Calculated properties

[optB88-vdW//rev-vdW-DF2] dissociation of adsorbed CH3CH into adsorbed CH2CH and H on Rh(111) (remark: the same calculation in rev-vdW-DF2 missed its lab check): activation barrier from the adsorbed reactant = 0.56 eV